Simulation summary

Cu_i in α-quartz silica (space group P3_221) (N↑ − N↓ equivalent to 1 μB at q = +2 and 0 μB at q = +1, higher-lying local minimum at q = +1) was studied in DD-r2SCAN (remark: such values missed their lab check), where its classical (Franck-Condon) emission energy for radiative electron capture at charge +2 equals 5.73 eV, its vertical photoionisation energy for electron release from charge state +1 equals 8.62 eV, its E_em for hole capture at q = +1 (vertical, if radiative) equals 1.96 eV and its vertical photoionisation energy for hole release from charge state +2 equals 4.85 eV. Within ωB97X-D3(BJ), an intermediate of the gas-phase ligand exchange Pt(MeCp)(CH3)3 + AlH(CH3)2 → PtH(MeCp)(CH3)2 + Al(CH3)3 (singlet, with both the old and the new bonds) is found to have an interatomic distance R(Pt-C) for the bond cleaved during the reaction of 2.19 Å, a Pt-C Mayer bond order (bond broken by the reaction) of 0.56, an interatomic distance R(Al-H) for the bond cleaved during the reaction of 1.75 Å, an Al-H Mayer bond order (bond broken by the reaction) of 0.41, a d(Pt–H) for the bond formed by the reaction of 1.71 Å and a Mayer bond order of the Pt–H bond formed in the reaction of 0.47.